Within hybrid DFT (HSE06), the Si vacancy-2H complex in the near-interface region of SiO2 on strained Si0.75Ge0.25(001) matched to Si (Si0.75Ge0.25 side of interface 1, d = 0.9 Å) (remark: one site in one model; one charge is only metastable; includes a wider rearrangement of the stack; this method missed its lab check) is found to have a defect transition level (+1/0) above EV of Si0.75Ge0.25 of -1.32 eV.